Calculated properties

When the dissociative attachment process e + TaCl$_{2}$Br$_{3}$ → Br + TaCl$_{2}$Br$_{2}$⁻ in the gas phase is calculated with CCSD(T)//ωB97X-D3(BJ) (remark: not checked against measurements), the thermochemical threshold energy at 0 K is 0.87 eV.
We ran ωB97M-V//ωB97X-D3(BJ) on the gas-phase dissociative ionization e⁻ + InH2(NMe2) → InH2 + NMe2⁺ (rearranged) + 2 e⁻ (remark: not checked against measurements) and found that its thermochemical threshold energy at 0 K is 8.45 eV.
When the gas-phase dissociative ionization e⁻ + Co(CO)(NO)(PMe3) → Co(CO)(NO) + PMe3⁺ + 2 e⁻ is calculated with B2GP-PLYP-D3(BJ)//ωB97X-D3(BJ) (remark: not checked against measurements), the thermochemical threshold energy at 0 K is 9.46 eV.
We ran CCSD(T)//ωB97X-D3(BJ) on the reaction GeCl$_{3}$(OSiH$_{3}$)(g) + e⁻ → GeCl$_{3}$(g) + SiH$_{3}$O⁻(g) (remark: not checked against measurements) and found that its thermochemical threshold energy at 0 K is 1.26 eV.
We ran r2SCAN-D4//ωB97X-D3(BJ) on the gas-phase dissociative ionization e⁻ + NiH(dmamp) → NiH⁺ + dmamp + 2 e⁻ (dmamp: 1-dimethylamino-2-methyl-2-propoxo) (remark: not checked against measurements) and found that its thermochemical threshold energy at 0 K is 12.27 eV.
We ran ωB97M-V//ωB97X-D3(BJ) on the gas-phase dissociative ionization e⁻ + Hf(NHtBu)(OMe)3 → Hf(NHtBu)(OMe)2 + OCH3⁺ (rearranged) + 2 e⁻ (remark: not checked against measurements) and found that its thermochemical threshold energy at 0 K is 12.31 eV.
When the gas-phase ion-pair formation e⁻ + YCp2(SiH3) → YCp(SiH3)⁺ + Cp⁻ + e⁻ is calculated with B2GP-PLYP-D3(BJ)//ωB97X-D3(BJ) (remark: not checked against measurements), the thermochemical threshold energy at 0 K is 8.55 eV.
When the gas-phase dissociative ionization e⁻ + CrCp(OH) → Cr(OH) + Cp⁺ + 2 e⁻ is calculated with r2SCAN-D4//ωB97X-D3(BJ) (remark: not checked against measurements), the thermochemical threshold energy at 0 K is 11.30 eV.
We ran PBE0-D3(BJ)//ωB97X-D3(BJ) on the gas-phase dissociative electron attachment e⁻ + MgCp(SiMe3) → MgCp + SiMe3⁻ (remark: not checked against measurements) and found that its thermochemical threshold energy at 0 K is 1.64 eV.
When the gas-phase dissociative ionization e⁻ + Ti(tBu)(OMe)3 → Ti(tBu)(OMe)2⁺ + OCH3 + 2 e⁻ is calculated with B2GP-PLYP-D3(BJ)//ωB97X-D3(BJ) (remark: not checked against measurements), the thermochemical threshold energy at 0 K is 10.42 eV.
When the gas-phase dissociative ionization e⁻ + AlMe(NMe2) → AlMe + NMe2⁺ (rearranged) + 2 e⁻ is calculated with ωB97M-V//ωB97X-D3(BJ) (remark: not checked against measurements), the thermochemical threshold energy at 0 K is 7.97 eV.
When the gas-phase ion-pair formation e⁻ + Y(NCO)3 → Y(NCO)2⁺ + NCO⁻ + e⁻ is calculated with r2SCAN-D4//ωB97X-D3(BJ) (remark: not checked against measurements), the thermochemical threshold energy at 0 K is 8.11 eV.
We ran B2GP-PLYP-D3(BJ)//ωB97X-D3(BJ) on the gas-phase dissociative electron attachment e⁻ + MnCp(CO)2(CNMe) → Mn(CO)2(CNMe) + Cp⁻ (CNMe: methyl isocyanide) (remark: not checked against measurements; the double hybrid and the other functionals disagree; spin-contaminated) and found that its thermochemical threshold energy at 0 K is 4.65 eV.
When the gas-phase dissociative electron attachment e⁻ + Se(NH2)(NHtBu) → Se(NHtBu)⁻ + NH2 is calculated with B2GP-PLYP-D3(BJ)//ωB97X-D3(BJ) (remark: not checked against measurements), the thermochemical threshold energy at 0 K is 0.82 eV.
We ran ωB97M-V//ωB97X-D3(BJ) on electron-impact cracking of SeCl(NiPr$_{2}$) gas to SeCl⁺ + NiPr$_{2}$ + 2e⁻ (remark: not checked against measurements) and found that its thermochemical threshold energy at 0 K is 11.62 eV.
When the gas-phase dissociative ionization e⁻ + Ti(OMe)4(SMe2) → Ti(OMe)4⁺ + Me2S + 2 e⁻ is calculated with ωB97M-V//ωB97X-D3(BJ) (remark: not checked against measurements), the thermochemical threshold energy at 0 K is 9.16 eV.
When the gas-phase dissociative electron attachment e⁻ + Sb(NMe2)3 → Sb(NMe2)2⁻ + NMe2 is calculated with CCSD(T)//ωB97X-D3(BJ) (remark: not checked against measurements), the thermochemical threshold energy at 0 K is 1.28 eV.
We ran B2GP-PLYP-D3(BJ)//ωB97X-D3(BJ) on the gas-phase dissociative ionization e⁻ + Hf(NH2)(NMe2)3 → Hf(NH2)(NMe2)2 + NMe2⁺ (rearranged) + 2 e⁻ (remark: not checked against measurements) and found that its thermochemical threshold energy at 0 K is 9.89 eV.
We ran B2GP-PLYP-D3(BJ)//ωB97X-D3(BJ) on gas-phase DEA of TaCl$_{4}$(Me-amd) giving the TaCl$_{4}$⁻ anion and a neutral Me-amd radical (Me-amd: N,N'-dimethylacetamidinato) (remark: not checked against measurements; a ground state's spin is unsure) and found that its thermochemical threshold energy at 0 K is 2.69 eV.
We ran CCSD(T)//ωB97X-D3(BJ) on the gas-phase dissociative electron attachment e⁻ + IrCp(PH3) → Ir(PH3) + Cp⁻ (remark: not checked against measurements) and found that its thermochemical threshold energy at 0 K is 1.45 eV.
We ran CCSD(T)//ωB97X-D3(BJ) on the gas-phase dissociative ionization e⁻ + Mg(EtCp)F → Mg(EtCp) + F⁺ + 2 e⁻ (remark: not checked against measurements) and found that its thermochemical threshold energy at 0 K is 23.45 eV.
We ran r2SCAN-D4//ωB97X-D3(BJ) on the gas-phase ion-pair formation e⁻ + CrO2(OH)(OtBu) → CrO(OH)(OtBu)⁺ + O⁻ + e⁻ (remark: not checked against measurements; the double hybrid and the other functionals disagree) and found that its thermochemical threshold energy at 0 K is 11.72 eV.
When the gas-phase dissociative ionization e⁻ + Co(CO)(NO)(PMe3) → Co(CO)(PMe3)⁺ + NO + 2 e⁻ is calculated with PBE0-D3(BJ)//ωB97X-D3(BJ) (remark: not checked against measurements), the thermochemical threshold energy at 0 K is 7.47 eV.
When the gas-phase ion-pair formation e⁻ + HfEt(NMe2) → HfEt⁻ + NMe2⁺ (rearranged) + e⁻ is calculated with PBE0-D3(BJ)//ωB97X-D3(BJ) (remark: not checked against measurements; the spin-orbit correction may lower a closed shell slightly too much), the thermochemical threshold energy at 0 K is 9.60 eV.
When the gas-phase dissociative electron attachment e⁻ + CrCp(CO)2(NO) → Cr(CO)2(NO) + Cp⁻ is calculated with PBE0-D3(BJ)//ωB97X-D3(BJ) (remark: not checked against measurements; the double hybrid and the other functionals disagree), the thermochemical threshold energy at 0 K is 2.52 eV.
When electron-impact cracking of Co(OAc)$_{3}$ gas to Co(OAc)$_{2}$⁺ + OAc + 2e⁻ is calculated with r2SCAN-D4//ωB97X-D3(BJ) (remark: not checked against measurements), the thermochemical threshold energy at 0 K is 10.62 eV.
When the gas-phase dissociative ionization e⁻ + V(NtBu)I3 → VI3⁺ + NtBu + 2 e⁻ is calculated with B2GP-PLYP-D3(BJ)//ωB97X-D3(BJ) (remark: not checked against measurements; the double hybrid and the other functionals disagree; spin-contaminated), the thermochemical threshold energy at 0 K is 13.55 eV.
We ran ωB97M-V//ωB97X-D3(BJ) on the gas-phase dissociative ionization e⁻ + WF5(SMe) → WF5 + SMe⁺ (rearranged) + 2 e⁻ (remark: not checked against measurements; far from the other functionals) and found that its thermochemical threshold energy at 0 K is 9.99 eV.
We ran B2GP-PLYP-D3(BJ)//ωB97X-D3(BJ) on the gas-phase dissociative electron attachment e⁻ + PdH(hfac) → PdH⁻ + hfac (hfac: hexafluoroacetylacetonato) (remark: not checked against measurements) and found that its thermochemical threshold energy at 0 K is 1.75 eV.
When the reaction Co(CO)(NO)(py)(g) + e⁻ → Co(CO)(NO)⁻(g) + C5H5N(g) (py: pyridine) is calculated with r2SCAN-D4//ωB97X-D3(BJ) (remark: not checked against measurements), the thermochemical threshold energy at 0 K is -0.02 eV.
When the gas-phase dissociative electron attachment e⁻ + VEt3(OH) → VEt3 + OH⁻ is calculated with r2SCAN-D4//ωB97X-D3(BJ) (remark: not checked against measurements), the thermochemical threshold energy at 0 K is 2.84 eV.
When the gas-phase dissociative electron attachment e⁻ + Se(OH)(OtBu) → Se(OtBu) + OH⁻ is calculated with PBE0-D3(BJ)//ωB97X-D3(BJ) (remark: not checked against measurements), the thermochemical threshold energy at 0 K is 1.20 eV.